Calculated properties

According to HSE06-D3(BJ)//r2SCAN+rVV10, the reaction CoCp(CO)2 → Co(C5H5)(CO)* + CO (CoCp(CO)2 = dicarbonyl(cyclopentadienyl)cobalt) on methylated amorphous SiO2 (a model of SiOCH), with 2.8 Si-CH3 and 1.4 OH per nm² (1.45 nm² cell) (remark: not checked against measurements; one patch of a glass that a learned potential made; the slab may have a lower form) has a reaction energy (from the separated reactants to the adsorbed products) of 1.04 eV, a reaction energy (from the separated reactants to the separated products) of 1.33 eV and a desorption energy of the gaseous product of 0.28 eV.
At the r2SCAN with HSE06 band edges level, W on Ti's site in cubic SrTiO3 (space group Pm-3m) (with the pure elements as reservoirs) (remark: not checked against measurements) shows a formation energy with Fermi level in mid gap of 0.92 eV and a most stable charge with Fermi level in mid gap of 2 e.